Computed values

clean Ru(0001) compared with amorphous Ta₂O₅ with an OH density of 4.7 nm⁻², initial uptake of bis(ethylcyclopentadienyl)ruthenium after the inhibitor aniline (100 Pa; a layer with a one-molecule gap in each cell wherever it stays), precursor supplied at 10 Pa / transition-state theory on r2SCAN+rVV10 (no better than guessing on published processes) (remark: this method missed its lab check on sticking probabilities; first steps on ideal surfaces, not a film's selectivity; one patch of a glass that a learned potential made; the slab has a lower form; this approach missed its lab check on selectivity; uptake on Ru(0001) may be too high; uptake on Ta2O5 is rough) / log10 uptake rate on Ru(0001) minus log10 uptake rate on Ta₂O₅ at 250 °C: 19.9 / log10 uptake rate on Ru(0001) minus log10 uptake rate on Ta₂O₅ at 350 °C: 16.6